Calculated properties

r²SCAN gives the (10-11) face of ScFe<sub>6</sub>Ge<sub>6</sub> (space group P6/mmm, hexagonal) (11.3 Å film) (remark: not the ground state) a mean nearest-neighbor separation of 2.506 Å, a slab thickness between the outermost nuclei of 10.35 Å and a shortest interatomic contact of 2.422 Å.
SevenNet-l3i5 (machine-learned potential) gives Li<sub>2</sub>BeGe (space group Imm2, orthorhombic) a bulk elastic modulus of 73 GPa.
PBEsol predicts that a Ca-on-Ru substitution in orthorhombic RuB<sub>2</sub> (1 in 8) has a density of states N(E) averaged over approximately E<sub>F</sub> ± 0.4 eV of 0.286 states/eV per atom.
r²SCAN gives TiCoPtAl (space group I-4m2, tetragonal) a bulk elastic modulus of 205 GPa.
HSE06+D3(BJ) predicts that a sheet of TaSnS4 (space group P21/m) (1 layer) has a calculated bandgap energy of 0.00 eV.
PBEsol gives Zr<sub>6</sub>CuAs<sub>2</sub> (space group P-62m, hexagonal) a ΔH<sub>f</sub> of -0.71 eV atom⁻¹.
HSE06+D3 gives CuC<sub>2</sub>NH<sub>2</sub>Br (space group P-1, triclinic) a calculated bandgap energy of 2.21 eV.
HSE06 predicts that the (110) face of RuCuAl<sub>2</sub> (space group Fm-3m, cubic) (8.4 Å film) has an electron work function of 4.79 eV.
HISS gives LaYFe2CSi2 (space group Cm) a V/N of 16.1 Å^3/atom.
TM predicts that the (11-20) surface of RbBiF6 (space group R-3) (11.7 Å film) has an ionization energy of 9.70 eV.
r2SCAN+D3(BJ) predicts that Hg4SeS3 (space group Pm) has a V/N of 25.4 Å^3/atom.
HISS predicts that the (11-20) face of ZrAuCu (space group P-6m2, hexagonal) (13.4 Å film) has an electron work function of 4.31 eV.
HSE06 predicts that a Se-on-S substitution (4-fold site) in Ta<sub>9</sub>Ni<sub>2</sub>S<sub>6</sub> (space group P-62m, hexagonal) (16.7% Se) has a density of states N(E) averaged over approximately E<sub>F</sub> ± 0.4 eV of 0.320 states/eV per atom.
PBEsol predicts that chalcopyrite CdGeAs<sub>2</sub> has an elastic stiffness c44 of 38.50 GPa, a Poisson's ratio from the Hill-averaged bulk and shear moduli of 0.297, a polycrystalline longitudinal sound velocity of 4.251 km/s, a speed of sound (shear waves, polycrystal) of 2.283 km/s and an elastic Debye temperature θ<sub>D</sub> of 259.6 K. In experiments on it, the C44 is 43.2 GPa (single crystal), the Poisson's ratio is 0.32, the longitudinal speed of sound is 3.78 km/s and the Debye temperature is 257 K (chalcopyrite, 4.2 K, from elastic constants).
WC gives the (110) face of Fe<sub>4</sub>Rh<sub>5</sub>Zn (space group P4/mmm, tetragonal) (8.4 Å film) a density of states N(E) averaged over approximately E<sub>F</sub> ± 0.2 eV of 0.735 states/eV per atom, a spin polarization around the Fermi energy of -43.99 % and a highest spin magnetic moment among all atomic sites of 3.134 Bohr magnetons.
r²SCAN gives a neutral Pd vacancy in Sc5Pd4Ge6 (space group C2/m) (30-atom cell) an average outward displacement of the defect's nearest neighbors of -0.038 Å and a maximum host-atom displacement of 0.151 Å.
LDA gives MnCu<sub>3</sub>Al<sub>6</sub> (space group P3m1, trigonal) a density of states N(E) averaged over approximately E<sub>F</sub> ± 0.4 eV of 0.384 states/eV per atom, a spin polarization around the Fermi energy of -33.28 % and a highest spin magnetic moment among all atomic sites of 1.213 Bohr magnetons.
PBEsol gives the (010) face of ordered In<sub>0.25</sub>Al<sub>0.75</sub>P<sub>0.75</sub>As<sub>0.25</sub> (space group Cm, monoclinic) (4.0 Å film) an E<sub>vac</sub> − E<sub>CBM</sub> of 3.81 eV.
PBEsol gives the (001) face of K<sub>2</sub>CdSnS<sub>4</sub> (space group I-42m, tetragonal) (16.8 Å film) an ionization energy of 5.87 eV.
optB88-vdW gives a Hf-on-Y substitution (site 3 of 3) in Mg<sub>4</sub>Y<sub>5</sub>Ag (space group P4/mmm, tetragonal) (1 in 20) a density of states N(E) averaged over approximately E<sub>F</sub> ± 0.4 eV of 1.056 states/eV per atom.
rVV10 gives a sheet of ZrReSe4 (space group C2/m) (1 layer) (remark: doubtful: the cells may differ in a second way, such as a distortion that only some of them made, so their differences needn't come from the stated change) a density of states N(E) averaged over approximately E<sub>F</sub> ± 0.2 eV of 0.557 states/eV per atom.
HSE06 gives neutral antisite Mn on the As sublattice in RbMnAs (space group P4/nmm, tetragonal) (24-atom cell) (remark: doubtful: this method may have relaxed the cell to another structure than the given one) a density of states N(E) averaged over approximately E<sub>F</sub> ± 0.4 eV of 0.207 states/eV per atom, a spin polarization around the Fermi energy of 2.02 %, a total spin moment m<sub>s</sub> of the cell of 4.002 Bohr magnetons and a highest spin magnetic moment among all atomic sites of 4.106 Bohr magnetons.
r²SCAN gives Ru substituting for Fe in TiFePt2 (space group P4/mmm) (1 in 8) (remark: doubtful) a cell parameter a of 3.869 Å, a c of 3.848 Å, an average of the 12 shortest interatomic distances from the doping site of 2.731 Å and a relative change in volume per atom of 0.294 %.
LDA gives the (11-20) face of BaTiH<sub>4</sub> (space group R-3m, rhombohedral) (8.6 Å film) (remark: doubtful: it includes the strain energy of another functional's geometry) a γ<sub>surf</sub> of 0.11 J m⁻².
PBEsol gives an Au-on-Pd substitution in Ti<sub>2</sub>IrPdCu<sub>2</sub>Al<sub>2</sub> (space group P-4m2, tetragonal) (1 in 4) a density of states N(E) averaged over approximately E<sub>F</sub> ± 0.4 eV of 0.519 states/eV per atom.
r²SCAN predicts that HfTa<sub>2</sub>NbC<sub>4</sub> (space group R3m, rhombohedral) has a cell parameter a of 3.186 Å and a c of 31.27 Å.
PBEsol+DMFT predicts that the (010) surface of orthorhombic MnNiGe (space group Pnma) (5.4 Å film) has a largest local d moment surviving at long times in the paramagnet of 3.769 Bohr magnetons and a maximum equal-time d-shell moment of 3.870 Bohr magnetons.
PBE0 predicts that GaAl2N2P (space group P1) has a calculated maximum bandgap in the neighbourhood of the Fermi energy of 1.334 eV and a calculated ε(lowest unoccupied) − ε(highest occupied) of 1.334 eV.
MS-PBEl gives a Pt-on-Si substitution in chalcopyrite ZnSiP<sub>2</sub> (1 in 10) (remark: doubtful: it includes the strain energy of another functional's geometry) a substitution energy of 1.87 eV.
r2SCAN+D3(BJ)-ATM predicts that the (100) surface of Hf2PdCu2 (space group P4/mbm) (10.2 Å film) has an electron work function of 3.72 eV.
optB86b-vdW gives a Cr-on-Fe substitution in linzhiite (FeSi<sub>2</sub>) (1 in 8) a density of states N(E) averaged over approximately E<sub>F</sub> ± 0.4 eV of 0.344 states/eV per atom.
PBEsol predicts that a neutral Hf-on-Nb antisite in Hf2Nb2CN3 (space group P4/mmm) (32-atom cell, from the pure elements) has a formation enthalpy of -1.34 eV.